{"compound": "reaction chain-C6* → CCCCC* + C* on Al/Rh-terminated RhAl(110)", "system": "chain-C6: a chain of bare carbon atoms", "method": "RPBE//rev-vdW-DF2", "remark": "not checked against measurements", "reaction energy relative to isolated adsorbed species, without coadsorbate interactions [eV]": 1.45}
{"compound": "tetragonal (P42/nmc) ZrO2 with Ca on 3.12% of the cation sites and Mo on 3.12% of the cation sites", "system": "stress-free, one quasi-random Zr30CaMoO64 cell", "method": "r²SCAN", "remark": "the same calculation in r2SCAN+rVV10 missed its lab check", "relative energy with respect to the ferroelectric Pca2_1 phase [meV per formula unit]": 5.6}
{"compound": "H-terminated Si(100)-(2×1), one H per surface dimer atom", "system": "reaction Si-H* + MoOCl4 → Si-Cl* + MoHOCl3, slab cell with a surface area of 1.18 nm²", "method": "HSE06-D3(BJ)//r²SCAN+rVV10", "remark": "r2SCAN+rVV10 missed its lab check on barriers; an electron probably moves on adsorption; its electronic state is in doubt", "reaction barrier from the adsorbed state [eV]": 0.75}
{"compound": "wurtzite GaN with Sr on 25% of the cation sites and Sn on 25% of the cation sites", "system": "stress-free, one quasi-random Ga24Sr12Sn12N48 cell, uniform polarization reversal through the layered hexagonal structure", "method": "HSE06 on r²SCAN+rVV10 geometries", "remark": "a structure has almost no gap, so the k-mesh may be too coarse; an electronic state is unsure", "calculated VBM–CBM gap (at the transition state) [eV]": 0.7}
{"compound": "Zn-site-doped ZnO (P63mc, [Lu]/([Lu]+[Zn]) = 2.78%, N_Lu = 1.2×10²¹ cm⁻³)", "system": "regularly spaced neutral dopants, constrained to the pristine r2SCAN cell, no SO coupling", "method": "r²SCAN", "remark": "not checked against measurements", "calculated EC − EV of the undoped host [eV]": 1.232}
{"compound": "4H-SiC(0001), with one H on each top Si atom", "system": "reaction Si-H* + BuSH → Si-SBu* + H2 (BuSH = butanethiol), 0.98 nm² cell, gas at 10 Pa", "method": "transition-state theory on HSE06-D3(BJ)//r²SCAN+rVV10", "remark": "r2SCAN+rVV10 missed its lab check on sticking probabilities; on the hexagonally stacked one of this polytype's two terraces", "Arrhenius activation energy for reaction from the adsorbed state (250 °C) [eV]": 2.08, "log k (base 10, k in s⁻¹) for the surface reaction from the adsorbed state at 250 °C": -8.3, "log10 of the reverse rate constant in s⁻¹ at 250 °C": -12.7, "log10 of the reactive sticking probability at 250 °C": -21.0}
{"compound": "an N vacancy near the interface of SiO2 on the polar faces of GaN", "system": "1.3 Å into the GaN from interface 1, the Ga face, (0001), of GaN against SiO2, at a site bonded to 4 Ga", "method": "HSE06", "remark": "one site in one model; a metastable level; the defect moves or rebonds away from this site; includes a wider rearrangement of the stack; not converged with the cell's size; this method missed its lab check", "ε(+3/+2) − E_VBM, GaN [eV]": 2.05, "(+3/+2) charge transition level below the CBM of GaN [eV]": 1.16, "Fermi level above the amorphous SiO₂ VBM at which charge states +3 and +2 have equal formation energy [eV]": 3.08, "E_CBM(a-SiO₂) − ε(+3/+2) [eV]": 4.39, "ε(+2/+1) − E_VBM, GaN [eV]": 1.54, "(+2/+1) charge transition level below the CBM of GaN [eV]": 1.67}
{"compound": "bcc Mo(110) / D019 Al3Y(0001) junction", "system": "written bottom/top, 20:4 surface unit cells matched, mismatch strain up to 2.4%, each crystal twisted by 24° from the previous one (close-packed rows)", "method": "r²SCAN", "remark": "this method missed its lab check; an idealized interface", "Mo/Al₃Y work of adhesion, Mo lower and Al₃Y upper [J/m²]": 3.27}
{"compound": "gaseous ZnCl2(PMe3)", "system": "name: dichloro(trimethylphosphine)zinc", "method": "binary-encounter-Bethe (BEB) theory on Hartree-Fock orbitals with an ωB97M-V threshold", "remark": "not checked against measurements", "maximum total electron-impact ionization cross section [Å²]": 20.4, "electron kinetic energy at the ionisation cross-section peak (E_peak) [eV]": 74}
{"compound": "Zn + La system (two neutral atoms in free space)", "system": "lowest electronic state identified", "method": "scalar-relativistic r²SCAN", "E_HOMO at R = 2.2 Å [eV]": -3.22, "E_HOMO at R = 2.4 Å [eV]": -3.24, "E_HOMO at R = 2.6 Å [eV]": -3.28}
{"compound": "a-In-Ga-Zn-O (In:Ga:Zn = 1:4:1) containing an H_i defect", "system": "q = -1, O–H group with O–Ga = 1.84, 2.06 Å and H···O = 1.51 Å to the next O", "method": "r²SCAN", "remark": "a learned potential made the glass; this method's wavenumbers just missed their lab check", "harmonic vibrational frequency of the O-H stretch [1/cm]": 2606, "interatomic distance of the O–H bond [Å]": 1.022, "Bader charge of H [e]": 0.65}
{"compound": "H interstitial in amorphous In-Zn-O (In:Zn = 1:1)", "system": "N = 162 atoms, sample 7, EF − E_CBM = 0, with respect to ½H₂", "method": "HSE06", "remark": "a learned potential made the glass; the activation energy is too high, to judge by measurements", "combined formation (lowest) and long-range migration energy, E_f + Eb, in the +1 charge state [eV]": -0.24}